At the SG4 level, the tetragonal Mg2NbPd3(110) surface in P4/mmm (4.1 Å film) shows a density of states within about 0.2 eV of the Fermi energy of 0.808 states/eV per atom.
At the DFT-PBEsol level, substitutional potassium on the lanthanum site in rhombohedral lanthanum gallium oxide in R-3c (1 in 8) (remark: doubtful: the moment doesn't fit the electron count, so bands are partly filled on this k-mesh) shows a total magnetization of the cell of 1.34 μ_B and a largest atomic spin magnetic moment of 0.098 μ_B.
According to r2SCAN+rVV10, the tetragonal LaNiCuSi2(100) surface in P4/nmm (4.1 Å film) has a surface energy γ of 1.59 J/m².
At the DFT-PBEsol level, the tetragonal Sc4RuAg3(110) surface in P4/mmm (11.5 Å film) shows a density of states within about 0.2 eV of the Fermi energy of 0.901 states/eV per atom.
At the mBEEF level, the (110) surface of Mn2As in F-43m (5.8 Å film) (remark: doubtful: it includes the strain energy of another functional's geometry) shows a surface energy γ of 1.03 J/m².
At the PBEsol+U level, the (010) surface of monoclinic potassium tetrafluoromanganate(III) in P21/c (11.5 Å film) shows a magnetic moment per atom of 0.67 μB/atom.
According to DFT-PBEsol, the rhombohedral RbAgF2(10-10) surface in R-3m (5.9 Å film) has an average distance from each atom to its closest neighbor of 2.251 Å, a geometric slab thickness excluding atomic radii of 6.325 Å and a smallest interatomic separation of 1.976 Å.
At the SG4 level, monoclinic Pt4MgGa5 in Cm shows a density of states within about 0.4 eV of the Fermi energy of 0.268 states/eV per atom.